Calculated properties

dried amorphous SiO2, with strained, exposed Si and 1.4 free OH per nm², C atom (bonded to 3 H and O) of intact adsorbed Hf(MeCp)2Me(OMe), coverage 0.69 per nm² by r²SCAN on r²SCAN+rVV10 geometries (remark: one small patch, and a learned potential made the glass; the surface is metastable, as it has a lower form) → ground-state partial charge on C from Bader analysis 0.39 e, Bader charge of C with the core hole (hole charge included) -0.62 e, Bader electrons gained by the adsorbate upon core-hole creation (overestimates the charge transfer) 0.11